## HAlO2 (Pmn21), at 10 GPa
HSE06@PBE results
computed band gap: 8.23 eV

## La₂YScO₆ (P3m1, No. 156)
PBE0 results
computed band gap: 5.63 eV